amorphous form of InGaZnO4, O atom (neighbours Ga at 1.83 Å (which has 5 O), In at 2.08 Å (6 O), In at 2.25 Å (6 O)), defect-free, quenched sample 3, 1 eV broadening, energy scale calibrated to ZnO's measured peak by r²SCAN with a full core hole (remark: such values missed their lab check; a learned potential made the glass) => O K-edge absorption onset at a cross section of 0.25 Mb 531.27 eV, centre of gravity of the oxygen K-edge X-ray absorption spectrum over 528–548 eV 538.65 eV, position of the 1st of 3 absorption peaks at the O K edge 533.9 eV, E_peak (O K-edge XAS, 2nd of 3 peaks) 540.1 eV, hν at O K-edge XAS peak 3 of 3 542.7 eV